## Ag₂TeI₄ in I4/m
SCAN+rVV10 results
theoretical direct band gap: 1.769 eV

## InGaAl5P7 in R3m, neutral Al vacancy (site 4 of 5), 42-atom cell
BEEF-vdW results
remark: doubtful
net spin magnetic moment per cell: 0.990 μB

## hexagonal PdTe, Mg substituting for Pd (Mg_{Pd}), 1 in 16
HSE06 results
electronic density of states near the Fermi level (within about 0.4 eV): 0.414 states/eV per atom

## Nb₄C₅ in I4/m
PET-OMat-S (machine-learned potential) results
formation energy: -0.05 eV per atom

## NaPd₃Ge₂ in Imma, Cu substituting for Pd (Cu_{Pd}) (site 2 of 2), 1 in 18
r2SCAN results
lattice parameter a: 7.282 Å
unit-cell parameter b: 10.02 Å
unit-cell edge length c: 5.782 Å
average bond length at the dopant site (4 nearest neighbors): 2.493 Å
relative change in volume per atom: -0.366 %

## HfTi₂VSe₈ in P2/m
rVV10 results
theoretical energy band gap: 0.00 eV

## Ca₂MnO₄, (010) slab, about 14 Å thick (on the ordered crystal's own axes)
HSE06 results
largest atomic spin magnetic moment: 3.060 μB

## Pt2SSe2Te in Pm, neutral Se interstitial, 24-atom cell, from the pure elements
PET-MAD-S 1.6 (machine-learned potential) results
remark: doubtful: it includes the strain energy of another functional's geometry
formation energy E_f: 2.55 eV

## V₈Ru (110) in I4/mmm, 18.8 Å film
PBEsol results
WF: 4.85 eV

## MgHfPt2As2 in I-42d
mBEEF results
remark: doubtful: it includes the strain energy of another functional's geometry
formation energy: -0.96 eV per atom

## orthorhombic Ta₃N₅, Sn substituting for Ta (Sn_{Ta}) (site 2 of 2), 1 in 18
PBEsol results
energy of substitution: 5.58 eV

## SrCuAs in P-6m2
LDA results
electronic density of states near the Fermi level (within about 0.2 eV): 0.239 states/eV per atom
average vF: 3.445 10⁵ m/s

## rhombohedral BiAlO₃, Li substituting for Al (Li_{Al}), 1 in 8
r2SCAN+rVV10 results
energy of substitution: 6.21 eV

## Nb₆SnPb in Pm-3
PET-OMat-S (machine-learned potential) results
formation energy: -0.03 eV per atom

## TiSn₂TaS₈ in P2/m, two-dimensional crystal, 1 layer
optPBE-vdW results
cleavage energy: 0.32 J/m2

## Ag₂NiAu in Cmmm
HISS results
cell volume per atom: 15.7 A^3/atom

## AlB2-type HfB2 in P6/mmm, Na substituting for Hf, 1 in 8
OFR2 results
remark: doubtful: it includes the strain energy of another functional's geometry
energy of substitution: 4.34 eV

## LaAg5 in F-43m, neutral B interstitial, 24-atom cell
r2SCAN results
electronic density of states near the Fermi level (within about 0.4 eV): 0.453 states/eV per atom

## WPd₂ in I4/mmm, neutral Pd on the W site (Pd_{W}), 27-atom cell
r2SCAN results
electronic density of states near the Fermi level (within about 0.4 eV): 0.705 states/eV per atom

## AgNiO2, (001) film, about 7 Å thick (on the ordered crystal's own axes)
PBEsol results
lattice parameter a: 2.886 Å
unit-cell parameter b: 6.413 Å
⟨dNN⟩: 1.911 Å
vertical distance between the top and bottom atoms: 5.759 Å

## IrPd₂Te₆ in P-31m
PBEsol results
formation energy: -0.34 eV per atom

## BaIrO₅ (010) in P-1, 11.6 Å film
MS-PBEl results
electronic density of states near the Fermi level (within about 0.2 eV): 0.636 states/eV per atom

## BaZrIr (100) in P4/nmm, 9.3 Å film
vdW-DF3-opt1 results
electronic density of states near the Fermi level (within about 0.2 eV): 1.204 states/eV per atom

## GaNbO₄ (001) in P2/c, 9.9 Å film
HSE06 results
ionization potential: 7.98 eV

## MnS in I-4m2, In substituting for Mn, 1 in 16
optB86b-vdW+U results
net spin magnetic moment per cell: 4.014 μB
largest atomic spin magnetic moment: 4.449 μB

## MgCuP in F-43m, neutral P vacancy (V_{P}), 24-atom cell, from the pure elements
SCAN results
remark: doubtful: it includes the strain energy of another functional's geometry
formation energy E_f: 1.94 eV

## ScAuAg in P4/nmm, (100) surface, 7.0 Å film
r2SCAN results
⟨dNN⟩: 2.750 Å
height difference between the highest and lowest nuclei in the film: 5.282 Å
minimum atomic pair distance r_min: 2.707 Å

## Ti₆Co₅Cu in Immm
EAM (force field) results
frequency of the lowest Γ-point optical mode (negative values denote imaginary frequencies): 29.91 cm-1

## MgHg₂SSe₂ (110) in Cmc2₁, 12.6 Å film
HSE06 results
theoretical direct band gap: 1.883 eV

## TiRu₄Al₃ in I4/mmm, neutral Al vacancy (V_{Al}) (site 2 of 2), 32-atom cell, from the pure elements
PBEsol results
formation energy E_f: 4.49 eV

## Fe₂RhAu, (100) slab, about 8 Å thick ({110} on the underlying tetragonal axes), with Zn for the outermost Au
PBEsol results
⟨dNN⟩: 2.538 Å
vertical distance between the top and bottom atoms: 5.634 Å
substituent–host nearest-neighbor distance in the film: 2.573 Å

## Ca₂SnO₄ (100) in Pbam, 8.6 Å film
rigid-ion Morse (force field) results
surface energy: 1.70 J/m2